DFT results

Q: What does r2SCAN+rVV10 give for charge-compensated Sr-doped tetragonal Hf0.5Zr0.5O2 (P42/nmc) with Sr on 3.12% of cation sites and vacancies on 1.56% of O sites (clamped to the polar phase's (001) plane at -3% biaxial strain, in its own lowest orientation, one quasi-random Zr16Hf15SrO63 cell)?
A: The CN_eff(O) is 3.3 and the mean interatomic distance from O to its bonded neighbors is 2.127 Å.

Q: What does HSE06-D3(BJ) give for the band of the symmetric C-H stretch of CH3 bonded to Si (2 modes per cell) at the reacting site after the step N-H* + SiMe3Cl → N-SiMe2Cl* + CH4 on (0001) surface of β-Si3N4 bearing 6.0 NH2 and 6.0 NH per square nanometer (1.5 nm² cell) (remark: such values missed their lab check in r2SCAN+rVV10; the product may have lower forms)?
A: The harmonic freq. (intensity-weighted avg.) is 3043 cm⁻¹.